Calculated properties

Task: estimate the DFT (r2SCAN) result for a Zn atom (bonded to 5 O; to 4 O without the defect; 3.96 Å from the defect) at an O vacancy holding one H (charge -1; as H on metal; the missing O was bonded to 1 Ga and 2 Zn; nearest metals Ga at 1.8 Å, Zn at 2.1 Å, In at 2.5 Å, Zn at 3.0 Å and Zn at 3.4 Å) in amorphous-phase InGaZnO$_{4}$ (remark: not checked against measurements; a learned potential made the glass; metals trap two of the electrons, and in HSE06 such forms are almost never as stable as charge +1; includes a lasting rearrangement of the glass; without the cell's charged background, about 0.2 eV higher per unit of positive charge; with the core hole its sign may differ).
Answer: initial-state ΔBE(Zn 1s) vs. the Zn mean in the defect-free film -0.17 eV and change in the atom's initial-state Zn 1s binding energy on introducing the defect -0.62 eV